Relaxed structures from a DFT study of the etch step (*C)2(*CH)CH + HF(g) + HF(g) → (*C)2(*CH)CF + HF(g) + H2(g) (HF replacing H, with a second HF as the proton's relay) on diamond(100)-(2×1), with one H on each dimer atom

They can include metastable forms, forms that only their symmetry keeps from distorting, and reference structures, such as a clean host or a free molecule. Many lattices were held, and may come from another functional. Learned potentials proposed many of the starting structures, and made any amorphous part.

A slab (128 C, 2 F and 34 H atoms), relaxed in r2SCAN+rVV10 with the first 64 atoms held:
164
Lattice="10.0616 0 0 0 10.0616 0 0 0 25" pbc="T T F"
H 0 0.053 6.001
H 2.515 0.054 6
H 5.031 0.055 6
H 7.546 0.054 6
H 0 2.539 6.028
H 2.516 2.54 6.028
H 5.031 2.541 6.029
H 7.546 2.54 6.028
H 0 5.085 6
H 2.516 5.085 6
H 5.031 5.085 6.001
H 7.546 5.085 6
H 0 7.57 6.028
H 2.517 7.57 6.029
H 5.031 7.57 6.028
H 7.544 7.57 6.029
C 0 0.473 7.012
C 2.515 0.473 7.011
C 5.031 0.474 7.012
C 7.546 0.473 7.011
C 0 2.096 7.029
C 2.515 2.097 7.029
C 5.031 2.097 7.03
C 7.546 2.097 7.029
C 0 5.504 7.012
C 2.515 5.504 7.012
C 5.031 5.504 7.012
C 7.546 5.504 7.012
C 0 7.127 7.03
C 2.516 7.127 7.03
C 5.031 7.127 7.029
C 7.546 7.127 7.03
C 1.258 0.11 7.818
C 3.773 0.11 7.818
C 6.288 0.11 7.818
C 8.804 0.11 7.818
C 1.258 2.446 7.843
C 3.773 2.446 7.844
C 6.289 2.446 7.844
C 8.804 2.446 7.843
C 1.258 5.141 7.818
C 3.773 5.141 7.819
C 6.288 5.141 7.819
C 8.804 5.141 7.818
C 1.258 7.477 7.843
C 3.774 7.477 7.843
C 6.288 7.477 7.843
C 8.804 7.477 7.843
C 1.258 3.808 8.638
C 3.773 3.808 8.638
C 6.289 3.808 8.638
C 8.804 3.808 8.638
C 1.258 8.839 8.638
C 3.773 8.839 8.638
C 6.288 8.839 8.638
C 8.804 8.839 8.638
C 1.258 1.258 8.823
C 3.773 1.258 8.823
C 6.288 1.258 8.823
C 8.804 1.258 8.823
C 1.258 6.289 8.823
C 3.773 6.289 8.824
C 6.288 6.289 8.824
C 8.804 6.289 8.823
C 0 3.809 9.563
C 2.515 3.809 9.564
C 5.031 3.809 9.564
C 7.546 3.809 9.563
C 0 8.84 9.563
C 2.516 8.84 9.563
C 5.031 8.84 9.563
C 7.546 8.84 9.563
C 0 1.261 9.675
C 2.515 1.261 9.675
C 5.031 1.261 9.675
C 7.546 1.262 9.675
C 0 6.292 9.675
C 2.515 6.292 9.675
C 5.031 6.291 9.676
C 7.546 6.292 9.675
C 0 2.556 10.457
C 2.516 2.556 10.457
C 5.031 2.556 10.457
C 7.546 2.556 10.457
C 0.001 7.587 10.456
C 2.515 7.587 10.456
C 5.03 7.587 10.457
C 7.546 7.587 10.456
C 0 0.009 10.568
C 2.516 0.009 10.568
C 5.031 0.009 10.569
C 7.546 0.009 10.568
C 0 5.039 10.569
C 2.516 5.04 10.569
C 5.031 5.039 10.57
C 7.546 5.039 10.569
C 1.258 2.558 11.308
C 3.773 2.558 11.308
C 6.289 2.558 11.309
C 8.804 2.558 11.308
C 1.258 7.59 11.308
C 3.773 7.59 11.308
C 6.289 7.591 11.308
C 8.804 7.59 11.307
C 1.258 0.01 11.494
C 3.773 0.011 11.494
C 6.289 0.012 11.493
C 8.804 0.011 11.493
C 1.258 5.04 11.495
C 3.773 5.04 11.495
C 6.289 5.039 11.495
C 8.804 5.039 11.494
C 1.258 1.372 12.289
C 3.774 1.372 12.289
C 6.288 1.372 12.29
C 8.804 1.372 12.29
C 1.258 3.707 12.313
C 3.774 3.707 12.314
C 6.288 3.706 12.314
C 8.804 3.706 12.314
C 1.258 6.403 12.289
C 3.772 6.403 12.289
C 6.286 6.402 12.288
C 8.807 6.403 12.287
C 1.258 8.739 12.312
C 3.772 8.739 12.311
C 6.287 8.741 12.311
C 8.807 8.739 12.309
C 0 1.722 13.103
C 2.516 1.722 13.103
C 5.031 1.72 13.105
C 7.546 1.721 13.105
C 0.001 3.344 13.12
C 2.516 3.344 13.12
C 5.031 3.343 13.121
C 7.546 3.342 13.12
C 0.001 6.755 13.103
C 2.515 6.755 13.104
C 5.03 6.755 13.103
C 7.546 6.752 13.098
C 0.001 8.378 13.119
C 2.515 8.377 13.119
C 5.03 8.38 13.12
C 7.547 8.386 13.115
H 0.001 1.282 14.107
H 2.518 1.282 14.108
H 5.036 1.28 14.108
H 7.54 1.282 14.109
H 0.001 3.763 14.133
H 2.516 3.763 14.133
H 5.031 3.759 14.135
H 7.545 3.756 14.136
H 0.001 6.312 14.107
H 2.515 6.314 14.107
H 5.022 6.307 14.105
H 7.566 6.26 14.086
H 0 8.8 14.131
H 2.515 8.799 14.131
H 5.024 8.812 14.127
H 7.56 8.849 14.111
H 6.864 7.408 15.24
F 6.266 0.145 16.079
F 6.601 7.592 16.12
H 6.366 9.287 16.222

A slab (128 C, 2 F and 34 H atoms), relaxed in r2SCAN+rVV10 with the first 64 atoms held:
164
Lattice="10.0616 0 0 0 10.0616 0 0 0 25" pbc="T T F"
H 0 0.053 6.001
H 2.515 0.054 6
H 5.031 0.055 6
H 7.546 0.054 6
H 0 2.539 6.028
H 2.516 2.54 6.028
H 5.031 2.541 6.029
H 7.546 2.54 6.028
H 0 5.085 6
H 2.516 5.085 6
H 5.031 5.085 6.001
H 7.546 5.085 6
H 0 7.57 6.028
H 2.517 7.57 6.029
H 5.031 7.57 6.028
H 7.544 7.57 6.029
C 0 0.473 7.012
C 2.515 0.473 7.011
C 5.031 0.474 7.012
C 7.546 0.473 7.011
C 0 2.096 7.029
C 2.515 2.097 7.029
C 5.031 2.097 7.03
C 7.546 2.097 7.029
C 0 5.504 7.012
C 2.515 5.504 7.012
C 5.031 5.504 7.012
C 7.546 5.504 7.012
C 0 7.127 7.03
C 2.516 7.127 7.03
C 5.031 7.127 7.029
C 7.546 7.127 7.03
C 1.258 0.11 7.818
C 3.773 0.11 7.818
C 6.288 0.11 7.818
C 8.804 0.11 7.818
C 1.258 2.446 7.843
C 3.773 2.446 7.844
C 6.289 2.446 7.844
C 8.804 2.446 7.843
C 1.258 5.141 7.818
C 3.773 5.141 7.819
C 6.288 5.141 7.819
C 8.804 5.141 7.818
C 1.258 7.477 7.843
C 3.774 7.477 7.843
C 6.288 7.477 7.843
C 8.804 7.477 7.843
C 1.258 3.808 8.638
C 3.773 3.808 8.638
C 6.289 3.808 8.638
C 8.804 3.808 8.638
C 1.258 8.839 8.638
C 3.773 8.839 8.638
C 6.288 8.839 8.638
C 8.804 8.839 8.638
C 1.258 1.258 8.823
C 3.773 1.258 8.823
C 6.288 1.258 8.823
C 8.804 1.258 8.823
C 1.258 6.289 8.823
C 3.773 6.289 8.824
C 6.288 6.289 8.824
C 8.804 6.289 8.823
C 0 3.809 9.563
C 2.515 3.809 9.564
C 5.031 3.809 9.564
C 7.546 3.809 9.563
C 0 8.84 9.563
C 2.516 8.84 9.563
C 5.031 8.84 9.563
C 7.546 8.84 9.563
C 0 1.261 9.675
C 2.515 1.261 9.675
C 5.031 1.261 9.675
C 7.546 1.261 9.675
C 0 6.292 9.675
C 2.515 6.292 9.675
C 5.031 6.291 9.676
C 7.546 6.292 9.675
C 0 2.556 10.457
C 2.515 2.556 10.457
C 5.031 2.556 10.457
C 7.546 2.556 10.457
C 0.001 7.587 10.456
C 2.516 7.587 10.456
C 5.031 7.587 10.457
C 7.546 7.587 10.456
C 0 0.009 10.568
C 2.515 0.009 10.569
C 5.031 0.009 10.568
C 7.546 0.009 10.568
C 0 5.04 10.569
C 2.515 5.04 10.569
C 5.031 5.039 10.569
C 7.546 5.039 10.569
C 1.258 2.559 11.309
C 3.773 2.559 11.309
C 6.289 2.559 11.308
C 8.804 2.558 11.308
C 1.258 7.59 11.308
C 3.773 7.59 11.308
C 6.289 7.591 11.308
C 8.804 7.59 11.306
C 1.258 0.01 11.494
C 3.773 0.01 11.494
C 6.288 0.012 11.493
C 8.804 0.011 11.493
C 1.258 5.04 11.495
C 3.773 5.04 11.495
C 6.289 5.039 11.494
C 8.804 5.039 11.494
C 1.258 1.372 12.29
C 3.773 1.372 12.29
C 6.289 1.372 12.29
C 8.804 1.372 12.289
C 1.258 3.707 12.313
C 3.773 3.707 12.314
C 6.289 3.707 12.314
C 8.804 3.707 12.314
C 1.258 6.403 12.289
C 3.772 6.403 12.289
C 6.287 6.402 12.288
C 8.807 6.403 12.287
C 1.258 8.739 12.312
C 3.773 8.739 12.312
C 6.288 8.741 12.31
C 8.807 8.739 12.308
C 0 1.722 13.104
C 2.515 1.722 13.104
C 5.031 1.722 13.104
C 7.546 1.721 13.106
C 0 3.344 13.12
C 2.516 3.345 13.12
C 5.031 3.344 13.12
C 7.546 3.343 13.121
C 0.001 6.755 13.103
C 2.515 6.755 13.104
C 5.03 6.755 13.102
C 7.546 6.753 13.098
C 0 8.378 13.119
C 2.515 8.377 13.12
C 5.031 8.38 13.119
C 7.548 8.386 13.115
H 2.515 1.282 14.108
H 5.035 1.282 14.108
H 7.547 1.282 14.109
H 10.058 1.282 14.108
H 0.001 3.763 14.133
H 2.516 3.764 14.133
H 5.03 3.762 14.134
H 7.546 3.756 14.137
H 0.001 6.312 14.107
H 2.516 6.313 14.107
H 5.022 6.306 14.105
H 7.567 6.263 14.087
H 2.516 8.798 14.132
H 5.026 8.806 14.13
H 7.566 8.849 14.109
H 10.057 8.801 14.131
H 6.809 7.403 15.237
F 6.61 7.619 16.126
F 7.605 10.057 16.286
H 7.225 9.207 16.372

A slab (128 C, 2 F and 34 H atoms), relaxed in r2SCAN+rVV10 with the first 64 atoms held:
164
Lattice="10.0616 0 0 0 10.0616 0 0 0 25" pbc="T T F"
H 0 0.053 6.001
H 2.515 0.054 6
H 5.031 0.055 6
H 7.546 0.054 6
H 0 2.539 6.028
H 2.516 2.54 6.028
H 5.031 2.541 6.029
H 7.546 2.54 6.028
H 0 5.085 6
H 2.516 5.085 6
H 5.031 5.085 6.001
H 7.546 5.085 6
H 0 7.57 6.028
H 2.517 7.57 6.029
H 5.031 7.57 6.028
H 7.544 7.57 6.029
C 0 0.473 7.012
C 2.515 0.473 7.011
C 5.031 0.474 7.012
C 7.546 0.473 7.011
C 0 2.096 7.029
C 2.515 2.097 7.029
C 5.031 2.097 7.03
C 7.546 2.097 7.029
C 0 5.504 7.012
C 2.515 5.504 7.012
C 5.031 5.504 7.012
C 7.546 5.504 7.012
C 0 7.127 7.03
C 2.516 7.127 7.03
C 5.031 7.127 7.029
C 7.546 7.127 7.03
C 1.258 0.11 7.818
C 3.773 0.11 7.818
C 6.288 0.11 7.818
C 8.804 0.11 7.818
C 1.258 2.446 7.843
C 3.773 2.446 7.844
C 6.289 2.446 7.844
C 8.804 2.446 7.843
C 1.258 5.141 7.818
C 3.773 5.141 7.819
C 6.288 5.141 7.819
C 8.804 5.141 7.818
C 1.258 7.477 7.843
C 3.774 7.477 7.843
C 6.288 7.477 7.843
C 8.804 7.477 7.843
C 1.258 3.808 8.638
C 3.773 3.808 8.638
C 6.289 3.808 8.638
C 8.804 3.808 8.638
C 1.258 8.839 8.638
C 3.773 8.839 8.638
C 6.288 8.839 8.638
C 8.804 8.839 8.638
C 1.258 1.258 8.823
C 3.773 1.258 8.823
C 6.288 1.258 8.823
C 8.804 1.258 8.823
C 1.258 6.289 8.823
C 3.773 6.289 8.824
C 6.288 6.289 8.824
C 8.804 6.289 8.823
C 0 3.809 9.563
C 2.515 3.809 9.563
C 5.031 3.809 9.564
C 7.546 3.809 9.564
C 0 8.839 9.563
C 2.516 8.84 9.563
C 5.031 8.84 9.563
C 7.546 8.839 9.563
C 0 1.261 9.675
C 2.515 1.261 9.675
C 5.031 1.261 9.675
C 7.546 1.261 9.675
C 0 6.292 9.675
C 2.516 6.292 9.675
C 5.031 6.292 9.676
C 7.546 6.292 9.675
C 0 2.556 10.457
C 2.516 2.556 10.456
C 5.031 2.556 10.457
C 7.546 2.556 10.457
C 0 7.587 10.457
C 2.516 7.587 10.456
C 5.031 7.587 10.457
C 7.546 7.587 10.457
C 0 0.009 10.569
C 2.516 0.009 10.568
C 5.031 0.009 10.569
C 7.546 0.009 10.569
C 0 5.04 10.569
C 2.516 5.04 10.569
C 5.031 5.04 10.569
C 7.546 5.04 10.569
C 1.258 2.559 11.308
C 3.773 2.559 11.308
C 6.288 2.559 11.309
C 8.804 2.56 11.309
C 1.258 7.589 11.307
C 3.773 7.59 11.308
C 6.288 7.589 11.308
C 8.804 7.589 11.309
C 1.258 0.009 11.493
C 3.773 0.009 11.494
C 6.288 0.009 11.494
C 8.804 0.009 11.495
C 1.258 5.041 11.493
C 3.773 5.041 11.494
C 6.289 5.041 11.494
C 8.804 5.041 11.494
C 1.26 1.371 12.288
C 3.773 1.372 12.288
C 6.287 1.371 12.289
C 8.804 1.371 12.291
C 1.259 3.709 12.312
C 3.773 3.708 12.312
C 6.288 3.708 12.313
C 8.804 3.709 12.313
C 1.258 6.402 12.288
C 3.773 6.403 12.289
C 6.288 6.402 12.29
C 8.804 6.402 12.29
C 1.259 8.737 12.311
C 3.773 8.738 12.312
C 6.288 8.738 12.312
C 8.804 8.738 12.315
C 0.002 1.727 13.099
C 2.516 1.723 13.103
C 5.03 1.723 13.103
C 7.545 1.726 13.101
C 0.001 3.35 13.119
C 2.516 3.346 13.12
C 5.03 3.346 13.12
C 7.546 3.349 13.12
C 0.001 6.75 13.103
C 2.515 6.753 13.103
C 5.031 6.754 13.103
C 7.546 6.751 13.105
C 0.003 8.371 13.117
C 2.516 8.376 13.118
C 5.03 8.376 13.119
C 7.544 8.372 13.118
H 0.027 1.298 14.113
H 2.517 1.282 14.107
H 5.026 1.282 14.107
H 7.525 1.294 14.112
H 0.001 3.77 14.131
H 2.516 3.766 14.132
H 5.03 3.767 14.132
H 7.547 3.77 14.132
H 2.513 6.315 14.108
H 5.031 6.314 14.108
H 7.55 6.321 14.112
H 10.059 6.321 14.111
H 0.024 8.773 14.138
H 2.514 8.795 14.132
H 5.029 8.797 14.132
H 7.527 8.777 14.138
H 8.892 0.119 15.148
F 8.828 9.959 16.052
F 8.866 7.285 16.24
H 8.867 8.218 16.262

A slab (128 C, 2 F and 34 H atoms), relaxed in r2SCAN+rVV10 with the first 64 atoms held:
164
Lattice="10.0616 0 0 0 10.0616 0 0 0 25" pbc="T T F"
H 0 0.053 6.001
H 2.515 0.054 6
H 5.031 0.055 6
H 7.546 0.054 6
H 0 2.539 6.028
H 2.516 2.54 6.028
H 5.031 2.541 6.029
H 7.546 2.54 6.028
H 0 5.085 6
H 2.516 5.085 6
H 5.031 5.085 6.001
H 7.546 5.085 6
H 0 7.57 6.028
H 2.517 7.57 6.029
H 5.031 7.57 6.028
H 7.544 7.57 6.029
C 0 0.473 7.012
C 2.515 0.473 7.011
C 5.031 0.474 7.012
C 7.546 0.473 7.011
C 0 2.096 7.029
C 2.515 2.097 7.029
C 5.031 2.097 7.03
C 7.546 2.097 7.029
C 0 5.504 7.012
C 2.515 5.504 7.012
C 5.031 5.504 7.012
C 7.546 5.504 7.012
C 0 7.127 7.03
C 2.516 7.127 7.03
C 5.031 7.127 7.029
C 7.546 7.127 7.03
C 1.258 0.11 7.818
C 3.773 0.11 7.818
C 6.288 0.11 7.818
C 8.804 0.11 7.818
C 1.258 2.446 7.843
C 3.773 2.446 7.844
C 6.289 2.446 7.844
C 8.804 2.446 7.843
C 1.258 5.141 7.818
C 3.773 5.141 7.819
C 6.288 5.141 7.819
C 8.804 5.141 7.818
C 1.258 7.477 7.843
C 3.774 7.477 7.843
C 6.288 7.477 7.843
C 8.804 7.477 7.843
C 1.258 3.808 8.638
C 3.773 3.808 8.638
C 6.289 3.808 8.638
C 8.804 3.808 8.638
C 1.258 8.839 8.638
C 3.773 8.839 8.638
C 6.288 8.839 8.638
C 8.804 8.839 8.638
C 1.258 1.258 8.823
C 3.773 1.258 8.823
C 6.288 1.258 8.823
C 8.804 1.258 8.823
C 1.258 6.289 8.823
C 3.773 6.289 8.824
C 6.288 6.289 8.824
C 8.804 6.289 8.823
C 0 3.808 9.563
C 2.515 3.809 9.564
C 5.031 3.809 9.564
C 7.546 3.809 9.564
C 0 8.84 9.563
C 2.516 8.84 9.563
C 5.031 8.84 9.563
C 7.546 8.84 9.563
C 0 1.261 9.675
C 2.515 1.261 9.675
C 5.031 1.261 9.675
C 7.546 1.261 9.675
C 0 6.292 9.675
C 2.516 6.292 9.675
C 5.031 6.291 9.676
C 7.546 6.292 9.675
C 0 2.556 10.457
C 2.515 2.556 10.457
C 5.031 2.556 10.457
C 7.546 2.556 10.457
C 0 7.587 10.456
C 2.516 7.587 10.456
C 5.031 7.587 10.456
C 7.546 7.587 10.456
C 0 0.009 10.568
C 2.516 0.009 10.568
C 5.031 0.009 10.569
C 7.546 0.009 10.568
C 0 5.039 10.569
C 2.516 5.04 10.569
C 5.031 5.039 10.569
C 7.546 5.039 10.569
C 1.258 2.558 11.308
C 3.773 2.559 11.308
C 6.289 2.559 11.309
C 8.804 2.558 11.308
C 1.258 7.59 11.307
C 3.773 7.59 11.308
C 6.288 7.59 11.308
C 8.804 7.591 11.308
C 1.258 0.011 11.493
C 3.773 0.01 11.494
C 6.288 0.011 11.494
C 8.804 0.012 11.493
C 1.258 5.039 11.494
C 3.773 5.04 11.495
C 6.289 5.04 11.495
C 8.804 5.039 11.494
C 1.257 1.372 12.29
C 3.773 1.372 12.289
C 6.289 1.372 12.29
C 8.804 1.372 12.29
C 1.258 3.707 12.314
C 3.773 3.707 12.313
C 6.289 3.707 12.314
C 8.804 3.706 12.314
C 1.261 6.403 12.287
C 3.774 6.403 12.289
C 6.287 6.403 12.288
C 8.802 6.402 12.287
C 1.26 8.739 12.309
C 3.774 8.739 12.312
C 6.288 8.739 12.311
C 8.802 8.741 12.311
C 0 1.721 13.105
C 2.516 1.722 13.103
C 5.031 1.722 13.103
C 7.546 1.721 13.106
C 0 3.343 13.12
C 2.516 3.345 13.12
C 5.031 3.345 13.12
C 7.546 3.343 13.121
C -0.001 6.752 13.097
C 2.516 6.755 13.103
C 5.031 6.755 13.104
C 7.545 6.754 13.102
C 0.001 8.386 13.115
C 2.516 8.377 13.119
C 5.031 8.378 13.12
C 7.545 8.379 13.119
H 2.515 1.283 14.108
H 5.033 1.281 14.107
H 7.551 1.28 14.108
H 10.055 1.283 14.109
H 2.516 3.763 14.133
H 5.031 3.764 14.133
H 7.548 3.758 14.137
H 10.061 3.758 14.135
H 0.022 6.259 14.085
H 2.516 6.313 14.107
H 5.033 6.314 14.108
H 7.538 6.305 14.104
H 0.013 8.845 14.112
H 2.516 8.8 14.13
H 5.033 8.8 14.132
H 7.539 8.81 14.127
H 9.363 7.351 15.226
F 8.616 0.084 16.057
F 9.094 7.553 16.101
H 8.762 9.231 16.188

A slab (128 C, 1 F and 31 H atoms), relaxed in r2SCAN+rVV10 with the first 64 atoms held:
160
Lattice="10.0616 0 0 0 10.0616 0 0 0 25" pbc="T T F"
H 0 0.053 6.001
H 2.515 0.054 6
H 5.031 0.055 6
H 7.546 0.054 6
H 0 2.539 6.028
H 2.516 2.54 6.028
H 5.031 2.541 6.029
H 7.546 2.54 6.028
H 0 5.085 6
H 2.516 5.085 6
H 5.031 5.085 6.001
H 7.546 5.085 6
H 0 7.57 6.028
H 2.517 7.57 6.029
H 5.031 7.57 6.028
H 7.544 7.57 6.029
C 0 0.473 7.012
C 2.515 0.473 7.011
C 5.031 0.474 7.012
C 7.546 0.473 7.011
C 0 2.096 7.029
C 2.515 2.097 7.029
C 5.031 2.097 7.03
C 7.546 2.097 7.029
C 0 5.504 7.012
C 2.515 5.504 7.012
C 5.031 5.504 7.012
C 7.546 5.504 7.012
C 0 7.127 7.03
C 2.516 7.127 7.03
C 5.031 7.127 7.029
C 7.546 7.127 7.03
C 1.258 0.11 7.818
C 3.773 0.11 7.818
C 6.288 0.11 7.818
C 8.804 0.11 7.818
C 1.258 2.446 7.843
C 3.773 2.446 7.844
C 6.289 2.446 7.844
C 8.804 2.446 7.843
C 1.258 5.141 7.818
C 3.773 5.141 7.819
C 6.288 5.141 7.819
C 8.804 5.141 7.818
C 1.258 7.477 7.843
C 3.774 7.477 7.843
C 6.288 7.477 7.843
C 8.804 7.477 7.843
C 1.258 3.808 8.638
C 3.773 3.808 8.638
C 6.289 3.808 8.638
C 8.804 3.808 8.638
C 1.258 8.839 8.638
C 3.773 8.839 8.638
C 6.288 8.839 8.638
C 8.804 8.839 8.638
C 1.258 1.258 8.823
C 3.773 1.258 8.823
C 6.288 1.258 8.823
C 8.804 1.258 8.823
C 1.258 6.289 8.823
C 3.773 6.289 8.824
C 6.288 6.289 8.824
C 8.804 6.289 8.823
C 0 3.809 9.563
C 2.515 3.809 9.564
C 5.031 3.809 9.563
C 7.546 3.808 9.563
C 0 8.84 9.563
C 2.516 8.84 9.563
C 5.031 8.84 9.563
C 7.546 8.84 9.563
C 0 1.261 9.675
C 2.516 1.261 9.675
C 5.031 1.261 9.675
C 7.546 1.262 9.675
C 0 6.292 9.675
C 2.515 6.292 9.675
C 5.031 6.292 9.676
C 7.546 6.291 9.675
C 0 2.556 10.457
C 2.515 2.556 10.456
C 5.031 2.556 10.456
C 7.546 2.556 10.457
C 0 7.588 10.457
C 2.516 7.587 10.457
C 5.031 7.588 10.457
C 7.546 7.586 10.455
C 0 0.009 10.569
C 2.515 0.009 10.569
C 5.031 0.009 10.569
C 7.546 0.01 10.569
C 0 5.039 10.568
C 2.516 5.04 10.569
C 5.031 5.039 10.569
C 7.547 5.039 10.568
C 1.258 2.558 11.308
C 3.773 2.559 11.308
C 6.288 2.559 11.308
C 8.804 2.559 11.308
C 1.258 7.59 11.308
C 3.773 7.59 11.309
C 6.289 7.587 11.308
C 8.803 7.587 11.307
C 1.257 0.01 11.495
C 3.773 0.01 11.495
C 6.289 0.013 11.494
C 8.803 0.013 11.494
C 1.258 5.04 11.494
C 3.773 5.04 11.494
C 6.288 5.038 11.494
C 8.805 5.038 11.493
C 1.258 1.372 12.289
C 3.773 1.372 12.289
C 6.289 1.374 12.29
C 8.804 1.374 12.29
C 1.258 3.707 12.313
C 3.773 3.707 12.313
C 6.289 3.708 12.312
C 8.805 3.707 12.312
C 1.258 6.402 12.289
C 3.773 6.402 12.289
C 6.288 6.398 12.289
C 8.805 6.398 12.289
C 1.256 8.738 12.313
C 3.774 8.738 12.313
C 6.286 8.741 12.312
C 8.806 8.741 12.312
C 0 1.723 13.103
C 2.516 1.723 13.103
C 5.031 1.723 13.103
C 7.547 1.726 13.105
C 0 3.345 13.119
C 2.516 3.345 13.119
C 5.031 3.345 13.119
C 7.547 3.346 13.118
C 0 6.752 13.103
C 2.515 6.754 13.103
C 5.031 6.752 13.104
C 7.546 6.75 13.098
C 0 8.373 13.124
C 2.515 8.377 13.119
C 5.031 8.374 13.124
C 7.546 8.361 13.094
H 2.516 1.281 14.107
H 5.034 1.28 14.106
H 7.547 1.28 14.104
H 10.058 1.28 14.106
H 0 3.766 14.131
H 2.516 3.766 14.132
H 5.031 3.766 14.131
H 7.547 3.768 14.13
H 0 6.311 14.107
H 2.515 6.312 14.107
H 5.031 6.311 14.107
H 7.546 6.353 14.119
H 2.515 8.797 14.132
H 5.032 8.793 14.134
H 10.06 8.792 14.134
F 7.547 8.885 14.394
